r2SCAN meta-GGA predicts that substitutional Sn on the Ta site in amorphous Ru50Ta50 (site-averaged) (remark: this method missed its lab check; a learned potential made the glass; only 2 sites gave a value; sites were chosen for an easy hop of the host's atom) has an Ea(vacancy hop) − Ea(Ta self-hop), from barrier difference minus vacancy binding of -0.75 eV.

PBEsol on r²SCAN geometries gives substitutional Y on the Ta site in amorphous Ru50Ta50 (site-averaged) (remark: the same calculation in r2SCAN missed its lab check; a learned potential made the glass; only 1 site gave a value; sites were chosen for an easy hop of the host's atom) an Ea(vacancy hop) − Ea(Ta self-hop), from barrier difference minus vacancy binding of -1.05 eV.

PBEsol on r²SCAN geometries gives substitutional Y on the Ta site in amorphous Ta2N (site-averaged) (remark: not checked against measurements; a learned potential made the glass; some hops end in hardly any well; only 1 site gave a value; sites were chosen for an easy hop of the host's atom) an Ea(vacancy hop) − Ea(Ta self-hop), from barrier difference minus vacancy binding of -1.06 eV.